Simulation summary

PBEsol run on TiN in Fm-3m, in compression along [100], other stresses relaxed (remark: past the first instability in r2SCAN) finished: compressive Cauchy stress at a compressive strain of 26% = 525.9 GPa, compressive Cauchy stress at a compressive strain of 28% = 559.9 GPa, compressive Cauchy stress at a compressive strain of 30% = 576.5 GPa
RPBE run on AlN (aluminium nitride) in P63mc, wurtzite-type, compressed along [2-1-10] with transverse and shear stresses relaxed to zero (remark: past the first instability in r2SCAN) finished: compressive Cauchy stress at a compressive strain of 28% = 213.8 GPa, compressive Cauchy stress at a compressive strain of 29% = 207.9 GPa, compressive Cauchy stress at a compressive strain of 30% = 184.4 GPa